wurtzite zinc(II) selenide in P6_3mc by HSE06 → computed smallest valence-to-conduction band separation at the same k-point 2.52 eV; vs experiment: band gap = 2.8 eV (wurtzite, 0 K, direct)
HoCl2F in C2/c by HSE06 (remark: 4f levels left out) → computed smallest valence-to-conduction band separation at the same k-point 6.32 eV